GGA-PBEsol run on GaBBi2 in P3m1, no. 156, (0001) biaxial strain, ε = +1.6% finished: electronic DOS in a window of about ±0.2 eV centered on the Fermi energy = 0.225 states/eV per atom
AM05 run on Fe2Pt3Ni3 in P4mm, no. 99, under uniaxial strain of +1% in the [001] direction finished: electronic DOS in a window of about ±0.2 eV centered on the Fermi energy = 0.875 states/eV per atom, spin polarization near the Fermi level = -56.42 %, max. atomic spin moment m_s = 2.999 Bohr magnetons